formula; case; method; remark; common logarithm of the forward reaction rate coefficient (per second, from the adsorbed state) at 400 °C
OH-terminated amorphous SiO₂ (4.1 OH nm⁻²); "reaction [C7H17NO2Si]H* + MoO2Cl2 → [C7H17NO2Si]MoO2Cl* + HCl at a full inhibitor layer of (3-aminopropyl)triethoxysilane (bound by APTES + H* → SiC7H18NO2* + C2H6O; 1.4 per nm²), in-plane cell area 1.45 nm², pressure of the gas 10 Pa"; transition-state theory on ωB97M-V//r2SCAN+rVV10; "not checked against measurements; one patch of a glass that a learned potential made; the slab has a lower form; with estimated vibrations"; 3.9